DFT results

- Si–N bond-breaking reaction of the SiCN model cluster Si(CH$_3$)$_2$(NH$_2$)-NHSiH$_3$ with HF and H$_3$PO$_4$ in water, 1 M pre-complexed etchant, +3 explicit H2O, associative route: ωB97M-V/SMD//B3LYP-D4 (remark: this method missed its lab check; the vibrations don't confirm a saddle) electronic energy of the third transition state relative to the separated reactants (Si-N breaks) -108.3 kJ/mol